According to r²SCAN+rVV10 with HSE06 band edges, Br_{Se} in 2H-WSe2 (chemical potentials referenced to the elemental phases) (remark: not checked against measurements) has a defect formation energy E^f for a mid-gap Fermi level of 1.40 eV and an equilibrium charge state for a mid-gap Fermi level of 1 e. At the DD-PBE0 level, interstitial H in amorphous In-Sn oxide (In:Sn = 9:1) (153-atom sample no. 5) (remark: a learned potential made the glass; not checked against measurements) shows a conduction band minimum minus the (+1/-1) transition level from the lowest formation energy over sites in each charge state (only the hydride included for -1) of -1.27 eV and a trap depth below E_C of the (+1/-1) level, with the energetically preferred site taken for each charge of -0.96 eV. According to GGA-PBEsol, the Σ27 (115)[1-10] symmetric tilt grain boundary in rock-salt TiC (remark: not checked against measurements) has a grain boundary energy of 1.884 J/m2. At the PBEsol + Landauer transport level, S at the symmetric (10-12)[1-210] tilt GB in Ru (hcp) (occupying Ru lattice sites, 2.92 solutes per nm²) (remark: the same calculation in r2SCAN missed its lab check on pure metals' clean boundaries; may not be converged) shows an added area-specific resistance vs. the undoped boundary of 0.083 fΩ m², a RA product of 0.627 fΩ m², a mean reflection coefficient for electrons of 52.0 % and a specific Landauer conductance (per unit area) of 0.8299 ×10¹⁵ S/m². According to DD-r²SCAN, Li on Mg's site next to a vacancy of O in MgO (Fm-3m) (in its lowest form at each charge) (remark: the supercell may bias an open shell's anisotropy; not checked against measurements) has a P_min (q = 0), lowest principal value of the elastic dipole tensor P_ij (P > 0 for expansion) of 0.2 eV, a middle principal value of the elastic dipole tensor P_ij at q = 0 (positive = expands the crystal) of 1.3 eV and a P_1 in the 0 charge state (elastic dipole principal values ordered P_1 ≥ P_2 ≥ P_3, positive for dilatation of the crystal) of 1.3 eV. At the rev-vdW-DF2 level, SiH4 adsorbed on bare Ir(111) (coverage 0.98 per nm², reacted: split into SiH (on Ir) and 3 × H (on Ir), 3 Si-H bonds opened) shows a shortest bond from adsorbate Si to surface Ir of 2.30 angstrom. At the HISS level, Co on Si's site in 4H-SiC (P63mc) (on the hexagonal site of Si, net spin 3 μB at charge 0 and 4 μB at charge -1, in a metastable form at charge 0) (remark: the spin is unsure; such barriers missed their lab check, and real ones can be far lower) shows a nonradiative hole capture barrier in the Marcus approximation, charge state -1 before capture of 0.37 eV. According to GGA-PBEsol, antipolar HfO2, orthorhombic, SG 61 (Pbca) (ε_xx = ε_yy = -3% referred to the polar phase's (001) plane, this phase's own lowest-energy orientation) (remark: not checked against measurements) has a shortest pseudocubic lattice parameter of 4.867 angstrom, an intermediate edge length of the pseudocubic cell of 5.071 angstrom and a max(a_pc, b_pc, c_pc) of 5.260 angstrom. At the HSE06 ΔSCF on r²SCAN+rVV10 geometries level, a C atom (in CH3O3S, which has no bond to the surface; bonded to 3 H and S) of reacted MeSO3H (split into CH3O3S (with no bond to the surface) and H (on O)) on hydroxylated (0001) surface of α-Al2O3 with a bridging OH density of 15.3 nm⁻² (adsorbed at a surface density of 0.73 × 10¹⁴ per cm²) (remark: not checked against measurements; other products may be lower) shows a shift in carbon 1s binding energy from that of carbon bonded to 3 H and S in methanesulphonic acid vapour of -2.10 eV. At the r²SCAN+rVV10//rev-vdW-DF2 level, the reaction Ni(iPr-amd)2* → Ni(iPr-amd)* + iPr-amd* on Ni-terminated δ-Ni2Si(100) (axes b < a < c) (iPr-amd: N,N'-diisopropylacetamidinate) (remark: this method puts whole depositions too far uphill) shows a reaction energy with each species adsorbed separately of -1.83 eV. According to r²SCAN on r²SCAN+rVV10 geometries, a surface O atom (bonded to 3 Zr, and to C of the adsorbate; 0.4 Å below the adsorbate-free surface's top heavy atom) beside reacted hexafluorobutadiene (split into C4F4 (on O and Zr) and 2 × F (on Zr)) on clean m-ZrO2(-111) (adsorbed at a surface density of 0.75 × 10¹⁴ per cm²) (remark: other products may be lower) has a Bader atomic charge q(O) in the electronic ground state of -1.30 e and a Bader atomic charge q(O) in the core-hole final state, hole charge counted of -0.78 e. According to ωB97X-D3(BJ), gaseous GeMe(NMe2)⁺ (doublet, cation of: (dimethylamido)(methyl)germanium) has a germanium–carbon distance (centre to ligand) of 1.956 angstrom, a r(Ge-N) of 1.750 angstrom and an angle subtended at Ge by C and N of 119 °. According to r²SCAN+rVV10, one Xe atom in borophosphosilicate glass with three B and two P to 14 Si (modelled as Si28B6P4O75) (at one cell's bottleneck, in a ring of 5 Si, 2 B and 7 O atoms, centred 2.01 Å from the nearest atom of the undisturbed glass, closest contact Xe to O 2.71 Å) (remark: not checked against measurements; the glass is a bond-switching model; bonds of the glass change; counted from a lower form of the glass) has an activation energy for permeation, from the gas phase to the top of the easiest path through the glass of 3.45 eV, an E_a for diffusion (highest transition state on the easiest route through the glass vs. the most stable site) of 3.58 eV and a zero-point energy correction to the permeation barrier of 0.02 eV. According to harmonic transition-state theory on RPBE//rev-vdW-DF2, the reaction Rh(EtCp)* → Rh(cyclo[C(CHCH3)CHCHCHCH])* + H* on Rh(111) precovered with 3.0 I per nm² (simulation cell of 1.01 nm² in the surface plane) has a log10(k_f/s⁻¹) at 200 °C of 1.1, a log10(k_f/s⁻¹) at 300 °C of 3.1, a log10(k_f/s⁻¹) at 400 °C of 4.5 and a log₁₀(k_−1/s⁻¹), reverse step, per site with θ = 1 for each reacting adsorbate, T = 300 °C of 7.0. At the B3LYP-D4/C-PCM with no outer waters level, [Cd(OH)3(H2O)]⁻(aq) (distorted tetrahedral, singlet) shows an O–H bond length for the most positively charged H of 0.971 angstrom, a zero-point energy of 152.2 kJ mol⁻¹ and a ligancy of Cd of 4. At the scalar-relativistic LDA level, an isolated pair of neutral Sc and Kr atoms (lowest electronic state found, relative to the separate atoms) (remark: not checked against measurements) shows a pair potential V(r) at r = 2 Å of 2.666 eV, a pair potential V(r) at r = 2.2 Å of 1.079 eV, a pair potential V(r) at r = 2.4 Å of 0.406 eV, a pair potential V(r) at r = 2.6 Å of 0.139 eV, a pair potential V(r) at r = 2.8 Å of 0.034 eV and a pair potential V(r) at r = 3 Å of -0.013 eV. According to HSE06-D3(BJ)//r²SCAN+rVV10 with a ωB97M-V cluster correction, the etch step (*CH2)(*O)2SiF + HF(g) + H2O(g) → (*CH2)(*O)SiF2 + *OH + H2O(g) (HF breaking the Si-O back bond, with H2O as the proton's relay; CH2 in place of one of the site's O neighbours) on (101)-oriented α-cristobalite SiO2 with 4.9 single surface silanol groups per square nanometer (periodic slab with a lateral area of 1.63 nm²) (remark: not checked against measurements) has an energy of co-adsorption of both molecules prior to reaction (exothermic negative) of -1.22 eV, an energy of the separated products relative to the separated reactants of 0.22 eV and an E(adsorbed products) − E(separated reactants) of -0.27 eV. According to r²SCAN, an O dangling bond (backed by one Ge) near the interface of GeO2 on Ge(001) (5.0 Å into the amorphous GeO2 from interface 2, total charge 0, reaction: O-H + H′2 → O-H′ + HH′) (remark: one path at one site in one model; not checked against measurements) has a reactant-state energy measured from the neutral passivated site and a gas-phase H2 molecule at infinite separation of -0.05 eV, a relative energy of the transition structure (zero: neutral passivated defect alone + gaseous H2) of 2.73 eV and a FS energy vs. lone neutral passivated center and H2(g) of -0.05 eV. According to PBEsol on r²SCAN geometries, dissolved Al in TaN (P-6m2) (rich limits set by the pure elements or spontaneous vacancies, ignoring other compounds) (remark: the same calculation in r2SCAN missed its lab check; may not be converged with the cell's size; this route is in doubt) has an equilibrium activation energy Q for diffusion via N vacancies in the Ta-rich limit, measured from its lowest-energy site of 9.89 eV and an equilibrium E_a for N-vacancy-assisted diffusion from the ground-state site, N-rich of 17.89 eV. At the HSE06 ΔSCF on r²SCAN geometries level, an In atom (neighbours O at 2.05, 2.05, 2.06 and 2.16 Å; nearest metal Zn at 3.24 Å; 3.5 Å from the defect) at an O vacancy (charge +2; the missing O was bonded to 2 In, 1 Ga and 1 Zn; nearest metals Zn at 2.0 Å, In at 2.2 Å, Ga at 2.3 Å, In at 2.6 Å and Zn at 3.1 Å) in amorphous In-Ga-Zn oxide (In:Ga:Zn = 4:2:3) (remark: not checked against measurements; a learned potential made the glass; without the cell's charged background, about 0.2 eV higher per unit of positive charge) shows an In 3d XPS binding energy shift vs. the mean over In atoms in the defect-free film of 0.78 eV. According to RPBE on r²SCAN+rVV10 geometries, Li (single atom) / free-standing 1L h-BN with tetravacancy (1 B + 3 adjacent atoms missing) (remark: the same calculation in r2SCAN+rVV10 missed its lab check) has a binding energy at the global-minimum site with respect to the free atom, positive if bound of 1.06 eV and an energy change from an adatom on the pristine sheet to the most stable site of -1.13 eV. According to r²SCAN-D4//ωB97X-D3(BJ), the gas-phase dissociation MoCp(NO) → Mo(NO) + Cp (remark: not checked against measurements; a ground state's spin is unsure) has a bond strength (BDE, 0 K) of 3.41 eV. At the LAK on r²SCAN geometries level, a Zn atom (bonded to 4 O; to 5 O without the defect; 2.05 Å from the defect) at an O vacancy (charge 0; the missing O was bonded to 2 Ga and 1 Zn; nearest metals Ga at 1.4 Å, Ga at 1.5 Å, Zn at 2.1 Å, Ga at 2.8 Å and Ga at 3.7 Å) in amorphous oxide with a metal composition of In:Ga:Zn = 2:1:1 (remark: such values missed their lab check; a learned potential made the glass) shows a ⁶⁷Zn NMR quadrupolar coupling parameter C_Q of -41.6 MHz. At the HSE06 ΔSCF level, an O atom (bonded to 2 Si at 1.59 to 1.67 Å with an angle of 138°; 3.4 Å from the defect's centre; 0.8 Å into the amorphous SiO2 from the Si0.75Ge0.25/SiO2 interface at the channel's lower face) at a Si dangling bond (backed by two Ge and one Si) (charge -1; 0.3 Å into the Si0.75Ge0.25 from the Si0.75Ge0.25/SiO2 interface at the channel's lower face) in a stack of HfO2/SiO2 on (001) Si0.75Ge0.25 coherently strained to silicon (remark: atoms' shifts narrowly missed their lab check; one small model of the interface; the alloy is an ordered stand-in) shows an O 1s binding energy shift with respect to the average peak position within the amorphous SiO2 on top of the channel without the defect of -1.24 eV.